First-principles data

ωB97X-D3(BJ) predicts that the gas-phase protolysis Rh(EtCp)(cod) + N2H4 → Rh(NH2NH)(cod) + EtCpH (EtCpH: 1-ethylcyclopentadiene, cod: 1,5-cyclooctadiene) has a Rh-N distance (new bond in the first product) of 1.99 Å, a Rh-N Mayer bond order (new bond in the first product) of 1.17, a Hirshfeld charge on the Rh in the first product of 0.28 e, a H-C distance (new bond in the second product) of 1.11 Å and a H-C Mayer bond order (new bond in the second product) of 0.92.